Crystal & Case & Theory & Remark & Surface-normal component of the infrared intensity per cell [km/mol] \\
\hline
bare α-quartz SiO2(0001) with a siloxane-bridged termination & band of the N-C stretch of CH2 bonded to C and N (mixed with the antisymmetric Si-N stretch of N bonded to two C and two Si; the 3rd highest in wavenumber of 3 such; one mode per cell) at the reacting site after the step Hf(NEtMe)4 → Hf(NEtMe)3* + NEtMe*, 1.4 nm² cell & r2SCAN+rVV10 & not checked against measurements; the product may have lower forms; less sure, as it couples to atoms that were held & 2.5 \\